When PtLaTe (No. 187) is calculated with rev-vdW-DF2, the lowest optical phonon at the zone centre (negative if imaginary) is -44.85 cm⁻¹.
We ran DFT-r2SCAN on Al₂In₂N₃P (No. 8) ([001] axis strained uniaxially by +1%) and found that its lattice constant a is 12.74 Å, its lattice constant b is 3.494 Å, its lattice constant c is 6.099 Å, its density is 4.880 g/cm³, its mean distance to the nearest neighbour is 2.022 Å and its shortest distance from P to its first shell of neighbours is 2.271 Å.
We ran PET-OMAD-S (machine-learned potential) on Cd₃Mg₃Se₅Te (No. 156) and found that its lowest optical phonon at the zone centre (negative if imaginary) is 17.51 cm⁻¹.
We ran PET-OMat-S (machine-learned potential) on Pt₂Mo₅Nb (No. 115) and found that its bulk modulus is 239 GPa.
When Ni₃IrLu₂ (No. 166) is calculated with DFT-HSE06, the volume is 15.2 Å³/atom.
We ran DFT-PBEsol on Au₂WTi₅ (No. 115) and found that its elastic constant C33 is 342.3 GPa, its elastic constant C44 is 74.38 GPa, its Poisson's ratio (Hill average) is 0.284, its longitudinal speed of sound in a polycrystal is 5.242 km/s, its transverse speed of sound in a polycrystal is 2.877 km/s and its elastic Debye temperature is 379.9 K.
When Mo6SnPt (Pm-3) is calculated with optB88-vdW, the elastic Debye temperature is 363.5 K.
When TiHfN₂ (No. 51) is calculated with DFT-PBEsol, the formation energy is -1.80 eV/atom.
We ran GW (G0W0@PBE) on thortveitite-type scandium pyrogermanate and found that its calculated smallest direct gap is 6.601 eV.
When Ga₃B₂P₅ (No. 44) is calculated with DFT (LDA) (remark: doubtful: the gap is so narrow that the bands may be inverted), the mean electron effective mass is 0.31 m_e.
When Bi₂BaO₄ (No. 12) (+1.2% equibiaxial strain in (100)) is calculated with r2SCAN+D3(BJ), the volume is 19.5 Å³/atom.
When AlPd₂Y (No. 194) (9 GPa) is calculated with DFT-r2SCAN, the volume is 17.5 Å³/atom.
When OsThH₆ (No. 166) (+1% equibiaxial strain in (10-10)) is calculated with DFT-HSE06, the calculated band gap is 3.17 eV.
We ran HISS on NiAu2Zn (Fm-3m) and found that its bulk modulus is 155 GPa.
We ran DFT-HSE06 on InNa₂AsI₆ (No. 146) and found that its formation energy is -0.79 eV/atom.
We ran DFT-r2SCAN on Zr₂SbS (No. 160) (lattice parameters set to Ti₂SbS values) and found that its mean distance to the nearest neighbour is 2.532 Å and its mean distance from the Zr site to its 3 nearest neighbours is 2.445 Å.